Computed values

r2SCAN run on orthorhombic KNaMgBr2Cl2 in Pnma finished: bulk modulus = 13 GPa